Computed values

At the scalar-relativistic CCSD(T) level, a two-atom system of uncharged Be and Hf in free space (lowest electronic state found, spin-unrestricted) (remark: unlike r2SCAN's) shows a number of unpaired electrons (nα − nβ) at r = 0.25 Å of 2 and a number of unpaired electrons (nα − nβ) at r = 0.3 Å of 0.00.